Computed values

An I atom (bonded to Cu of the surface) of reacted SiH2I2 (split into H2ISi (on Cu and O) and I (on Cu)) on bare Cu2O(111) (coverage 0.81 per nm²) was studied in r2SCAN ΔSCF on r2SCAN+rVV10 geometries (remark: its lab check passed, but had no case like this; another termination may be more stable; the surface is metastable, as it has a lower form; includes a rearrangement of the slab; other products may be lower), where its I 3d5/2 BE (vs. E_vac of the adsorbate-free surface, one-point calibration to experiment) equals 624.34 eV.
An I atom (bonded to Ti, and to 2 Ni of the surface) of intact adsorbed TiI4 on bare NiSi(010), in the setting Pnma, whose b is the shortest axis (coverage 0.89 per nm²) was studied in RPBE ΔSCF on r2SCAN+rVV10 geometries (remark: its lab check passed, but had no case like this; the thin slab distorts; the surface is metastable, as it has a lower form; partly dissociated, with a bond stretched by over 18%; at best metastable, as a reacted form is lower), where its I 3d5/2 core-level binding energy relative to EF (calibrated against one experimental peak) equals 619.57 eV.
Within r2SCAN ΔSCF on r2SCAN+rVV10 geometries, an I atom (bonded to In of the surface) of reacted SiH2I2 (split into H2ISi (on As) and I (on In)) on bare In0.5Ga0.5As(110) (coverage 0.69 per nm²) (remark: its lab check passed, but had no case like this; the alloy is an ordered stand-in; other products may be lower) is found to have an I 3d5/2 BE (vs. E_vac of the adsorbate-free surface, one-point calibration to experiment) of 623.75 eV.